crystal & space group & system & method & remark & result & observed \\
\hline
Ge2Sn3Si2C & No. 38 & - & r2SCAN+SOC & - & density of states within about 0.4 eV of the Fermi level 0.234 states/eV per atom & - \\
SnVS4 & No. 160 & - & MACE-MPA-0 (machine-learned potential) & doubtful: it includes the strain energy of another functional's geometry & formation energy -0.39 eV/atom & - \\
Ag2B2SSe3 & No. 5 & - & DFT (PBEsol) & - & mean electronic relative permittivity 9.250; long-wavelength refractive index (mean over directions) 3.041 & - \\
SnGe7Si4 & P1 & +1.6% biaxial strain in the (001) plane & HSE06 hybrid DFT & - & computed smallest direct gap 0.578 eV & - \\
LaIrPt & P-6m2 & - & DFT (PBEsol) & - & density of states within about 0.2 eV of the Fermi level 0.320 states/eV per atom; mean Fermi velocity 2.222 10⁵ m/s; shear modulus (Hill average) 42.58 GPa; Young's modulus (Hill average) 115.6 GPa; elastic constant C11 271.2 GPa; elastic constant C12 189.6 GPa & - \\
Hf2GaSb3 & P-4m2 & at 4.5 GPa & WC & - & density of states within about 0.2 eV of the Fermi level 0.350 states/eV per atom & - \\
ZrTa2TiSi2 & Cm & - & DFT (PBEsol) & - & bulk modulus 180 GPa & - \\
hexagonal Mn3Ge & No. 194 & under uniaxial strain of -0.75% in the [0001] direction & MACE-MPA-0 (machine-learned potential) & - & lowest optical phonon at the zone centre (negative if imaginary) 81.87 cm⁻¹ & - \\
SrPbWO6 & No. 149 & - & PET-OMat-S (machine-learned potential) & - & shear modulus (Hill average) 31.04 GPa; Young's modulus (Hill average) 82.17 GPa; elastic constant C11 168.0 GPa; elastic constant C12 99.81 GPa; elastic constant C13 43.33 GPa; elastic constant C33 77.10 GPa & - \\
Cu2GeSe2Te & Imm2 & - & DFT (PBEsol) & - & lowest optical phonon at the zone centre (negative if imaginary) 51.28 cm⁻¹ & - \\
xenon (Xe) & No. 194 & 3 GPa & HSE12s & - & computed band gap 7.69 eV & Xe (solid, Fm-3m) at ambient pressure: band gap = 9.3 eV (55 K) \\
TaV2S5Se & P3m1 & - & rVV10 & - & lowest optical phonon at the zone centre (negative if imaginary) 20.30 cm⁻¹ & - \\
CaZrB4 & No. 191 & - & rev-vdW-DF2 & - & volume 11.2 Å³/atom & - \\
antiperovskite Mn3InN & - & - & r2SCAN+SOC & - & density of states within about 0.2 eV of the Fermi level 0.615 states/eV per atom; largest spin moment on one atom 3.533 μB; largest orbital moment on one atom, in size 0.014 μB & - \\
Cd2MgSTe2 & No. 119 & - & r2SCAN meta-GGA & - & lowest optical phonon at the zone centre (negative if imaginary) 42.74 cm⁻¹; mean lattice thermal conductivity at 300 K 5.701 W/(m K); lattice thermal conductivity across the c axis at 300 K 6.434 W/(m K); mean lattice thermal conductivity at 300 K with a single isotope of each element 5.840 W/(m K) & - \\
MgAgSn & No. 216 & - & PET-OMat-S (machine-learned potential) & without LO-TO splitting & highest zone-center phonon frequency 181 cm-1 & - \\